DFT results

compound  space group  functional  remark  mean electron mass [m_e]
Al4P2AsSb  P3m1, #156  GGA-PBEsol  doubtful  0.36